amorphous indium gallium zinc oxide with an atomic ratio of In:Ga:Zn = 1:3:2, Zn atom (bonded to 4 O; 3.90 Å from the defect) at an O vacancy with one H 3.9 Å away (charge -1; as H on metal; the missing O was bonded to 1 Ga and 3 Zn; the metals nearest to the vacant site are Ga at 1.6 Å, Zn at 1.6 Å, Ga at 2.0 Å, Ga at 3.2 Å and Ga at 3.3 Å) / LAK on r2SCAN geometries (remark: such values missed their lab check; a learned potential made the glass; it may ionize in a larger cell; metals trap two of the electrons, and in HSE06 such forms are almost never as stable as charge +1) / electric quadrupole interaction constant C_Q(⁶⁷Zn): 24.9 MHz
amorphous InGaZnO4 (cooled at 270 K/ps), In atom (with a share of the trapped electrons; neighbours O at 2.09, 2.16, 2.23 and 2.49 Å; nearest metal In at 2.75 Å; 3.03 Å from the defect) at interstitial H (charge -1; as a hydroxyl; nearest metals Zn at 2.3 Å, Zn at 2.4 Å, In at 3.0 Å, Ga at 3.0 Å and In at 3.0 Å) / HSE06 ΔSCF on r2SCAN geometries (remark: not checked against measurements; a learned potential made the glass; metals trap two of the electrons, and in HSE06 such forms are almost never as stable as charge +1; without the cell's charged background, about 0.2 eV higher per unit of positive charge) / core-electron binding energy shift ΔCEBE of In 3d from the In mean in the defect-free film: 0.00 eV
the gas-phase ion-pair formation e⁻ + SiCl2(OtBu) → SiCl2⁻ + OtBu⁺ (rearranged) + e⁻ / CCSD(T)//ωB97X-D3(BJ) (remark: not checked against measurements) / thermochemical onset at 0 K: 7.93 eV
MgO [Fm-3m], Li on Mg's site next to N on O's site, charge -1, spin 1/2, about C4v symmetry, nucleus: Li with 5 O at 2.04 to 2.17 Å and 1 N at 2.23 Å, part of the defect, 2.23 Å from the atom with the most spin / HSE06 hybrid DFT / a_iso(⁷Li): 8.86 MHz / anisotropic ⁷Li hyperfine constant b (A∥ = a + 2b): 3.66 MHz / ⁷Li quadrupolar coupling constant CQ: -0.02 MHz / Voronoi spin population of the atom: 0.036 electrons / l = 0 projected spin population in the atom's PAW sphere: 0.001 electrons / p-orbital spin population in the atom's PAW sphere: 0.003 electrons